Simulation summary

Q: What does r²SCAN give for Cu2ZnCdV2O8 [C2/m]?
A: The shortest distance from Zn to its first shell of neighbours is 2.105 Å and the longest distance from Zn to its first shell of neighbours is 2.107 Å.

Q: What does r²SCAN give for Mg2ZnO3 [Cc]?
A: The shortest distance from Zn to its first shell of neighbours is 1.981 Å and the longest distance from Zn to its first shell of neighbours is 1.988 Å.

Q: What does r²SCAN give for Cu2ZnSiS4 (copper zinc silicon sulfide) [Pc]?
A: The shortest distance from Zn to its first shell of neighbours is 2.318 Å and the longest distance from Zn to its first shell of neighbours is 2.342 Å.

Task: estimate the HSE06+D3 result for ZnAsS3 [C2/m].
Answer: shortest distance from Zn to its first shell of neighbours 2.561 Å and longest distance from Zn to its first shell of neighbours 2.581 Å

Task: estimate the r²SCAN result for ZnCdP4 [Pc].
Answer: shortest distance from Zn to its first shell of neighbours 2.381 Å and longest distance from Zn to its first shell of neighbours 2.443 Å

Q: What does r²SCAN give for RbLiZnS2 [C2/c]?
A: The shortest distance from Zn to its first shell of neighbours is 2.355 Å and the longest distance from Zn to its first shell of neighbours is 2.383 Å.